DFT results

| Compound | Space group | System | Theory | Remark | Result |
|---|---|---|---|---|---|
| the gas-phase dissociative electron attachment e⁻ + ScBr2(NH2) → ScBr2 + NH2⁻ | - | - | ωB97M-V//ωB97X-D3(BJ) | not checked against measurements | E$_{th}$ (thermochemical, 0 K) 3.59 eV |
| a free-standing (-101) film of 10 cation layers cut from monoclinic (P21/c) ZrO2 | - | bare | one-shot HSE06 on r²SCAN+rVV10 orbitals and geometries | not checked against measurements; the k-mesh can miss a band edge | mean IE of the two faces 7.39 eV; mean electron affinity of the two faces 1.93 eV; computed E$_{gap}$ (counting any surface states) 5.46 eV |
| ordered Ge$_{0.25}$Si$_{0.75}$ | P$\bar{4}$m2, #115 | Co$_{\mathrm{Si}}$ center, ordered alloy, 1c site with 4 Si nearest neighbors at an average distance of 2.36 Å | r²SCAN with HSE06 band edges | less sure for a partly filled d or f shell; this method missed its lab check | (+/0) donor level above the valence band 0.29 eV; (+/0) donor level below the conduction band 0.63 eV; (0/-) acceptor level above the valence band 0.65 eV; (0/-) acceptor level below the conduction band 0.28 eV |
| AlN (aluminium nitride) | - | B$_{\mathrm{Al}}$–V$_{\mathrm{N}}$ pair, energetically preferred configuration in each charge state | DFT-HSE06 | not checked against measurements | ε(0/-1) − E$_{VBM}$ at ΔV/V = -1.5% (hydrostatic) 4.870 eV; ε(0/-1) − E$_{VBM}$ at ΔV/V = +1.5% (hydrostatic) 4.643 eV; Fermi level above E$_{V}$ at which the stable charge state changes between 0 and -1, with -2% biaxial strain in the (001) plane 5.188 eV; defect level E(0/-1) − E$_{v}$ in the most stable orientation, uniaxially stressed along [100] to -1% strain 4.906 eV; defect level E(0/-1) − E$_{v}$ in the most stable orientation, uniaxially stressed along [100] to +1% strain 4.694 eV |
| Mo atom occupying an Ti site in amorphous Ru$_{50}$Ti$_{50}$ | - | site average | RPBE on r²SCAN geometries | not checked against measurements; a learned potential made the glass; only 1 site gave a value | substitution energy relative to bulk Mo and bulk Ti 1.01 eV |
| Co(CO) adsorbate on Si-terminated CoSi$_{2}$(111) bearing 2.7 Co atoms nm⁻² | - | cell cross-section 1.12 nm^2 | rev-vdW-DF2 | - | net charge of the adsorbed species by Bader analysis -0.34 e; ΔWF on adsorption 0.26 eV; largest harmonic frequency of the adsorbed species 1982 cm^-1 |
| hydroxylated wurtzite ZnO(0001), with 5.6 bridging OH per nm² | - | reaction O-H* + WF6 → O-WF5* + HF (first ligand exchange), 1.08 nm² cell | HSE06-D3(BJ)//r²SCAN+rVV10 | not checked against measurements; the polar slab has an unscreened field | energy of the separated products relative to the separated reactants -1.86 eV; reaction energy at the most stable site found, from separated reactants to separated products -2.03 eV; ΔE$_{rxn}$ from the separated reactants to the adsorbed products, prior to desorption -2.56 eV; desorption energy of the gas-phase product 0.70 eV |
| YAG (yttrium aluminium garnet) | Ia$\bar{3}$d, #230 | C$_{\mathrm{Y}}$ center | DFT-HSE06 | this method missed its lab check on levels | zero-phonon energy for hole capture at a centre of charge 0 3.67 eV; E$_{rel}$ (h⁺ capture at q = 0) 2.45 eV; average vibrational quantum for hole capture by a center of charge 0 95 meV; lower limit of the Huang-Rhys parameter for hole capture at q = 0 25.8; classical nonradiative hole-trapping barrier (defect charge 0 before capture) 0.15 eV; vertical emission energy for radiative hole capture by the 0 state 1.22 eV |
| amorphous Al$_{2}$O$_{3}$ with one added Na atom | - | charge state +1, averaged over cells | DFT-r2SCAN | not checked against measurements; a learned potential made the glass; a lower path may be missing | migration energy barrier to a distance of 10 Å, referenced to the lowest site 2.84 eV |
| He + Hg system (two neutral atoms in free space) | - | unrestricted formalism, lowest electronic state obtained | scalar-relativistic r²SCAN | - | spin-squared expectation value ⟨S²⟩ at 0.1 Å 2.00; spin-squared expectation value ⟨S²⟩ at 0.125 Å 2.00; spin-squared expectation value ⟨S²⟩ at 0.15 Å 2.00; spin-squared expectation value ⟨S²⟩ at 0.2 Å 2.00; spin-squared expectation value ⟨S²⟩ at 0.25 Å 2.00; spin-squared expectation value ⟨S²⟩ at 0.3 Å 2.00 |
| baddeleyite-type hafnium(IV) oxide | - | Ca$_{\mathrm{Hf}}$ center, energetically preferred configuration in each charge state | DFT-HSE06 | a doubtful state; not checked against measurements | (0/2-) transition level above the valence band 1.23 eV; dε(0/-2)/dP, referenced to the VBM 9 meV/GPa; pressure coefficient of the (0/-2) transition level relative to the conduction band, as depth below the CBM -8 meV/GPa |
| an α-In2Se3-type monolayer of Ga2Se3 | - | at +1% biaxial strain, uniform polarization reversal at fixed lattice, starting with the fourfold metal below and sixfold above, s is the path length over all atoms | r²SCAN+rVV10 | not checked against measurements | height of the middle anion above the metals' mean at s = 1.99 Å 0.06 Å; height of the middle anion above the metals' mean at s = 2.33 Å 0.00 Å |
| NbP | I41md | slip by [1-10] on (112), between atomic planes 1.82 Å apart | PBEsol on r²SCAN geometries | not checked against measurements | unstable stacking-fault energy, relaxed only along the normal 2973 mJ/m² |
| cleavage of adsorbed TaNCl$_{4}$ into adsorbed TaCl$_{4}$ and one N adatom on the N-terminated (10$\bar{1}$1) face of epsilon-TaN | - | - | harmonic transition-state theory on optB88-vdW//rev-vdW-DF2 | the same calculation in rev-vdW-DF2 missed its lab check on barriers; the barrier may be far too high, as the path may not begin at the reactant's lowest pose; only an estimate, as no saddle converged | log10 k$_{fwd}$ (s⁻¹) at 200 °C 5.4; log10 k$_{fwd}$ (s⁻¹) at 300 °C 6.5; log10 k$_{fwd}$ (s⁻¹) at 400 °C 7.3; log10 of the reverse rate constant in s⁻¹ at 300 °C, per site at unit coverages -0.7 |
| Ga$_{2}$O$_{3}$ in the amorphous state | - | Ga atom (bonded to 5 O; 3.89 Å from the defect) at interstitial H (charge -1; as a hydroxyl; nearest metals Ga at 2.4 Å, Ga at 2.4 Å, Ga at 2.8 Å, Ga at 3.0 Å and Ga at 3.3 Å) | DFT-r2SCAN | such values missed their lab check; a learned potential made the glass; metals trap two of the electrons, and in HSE06 such forms are almost never as stable as charge +1; includes a lasting rearrangement of the glass | ⁷¹Ga quadrupole coupling C_Q (eQV_zz/h) -7.0 MHz; quadrupole asymmetry parameter η 0.76 |
| a-SiO$_{2}$/a-InGaZnO$_{4}$ stack | - | In atom (bonded to 6 O at 2.09 to 2.31 Å; 2.2 Å into the amorphous InGaZnO4 from the interface) in a stack | PBEsol ΔSCF on HSE06 geometries | atoms' shifts narrowly missed their lab check; one small model of the interface | In 3d chemical shift from the average binding energy in the bulk-like region of the amorphous InGaZnO$_{4}$ 0.38 eV; initial-state shift ΔE$_{B}$ of the In 3d level relative to its mean in the interior of the amorphous InGaZnO$_{4}$ 0.28 eV; final-state (relaxation) component of the In 3d chemical shift referenced to the mean peak position inside the amorphous InGaZnO$_{4}$ 0.10 eV |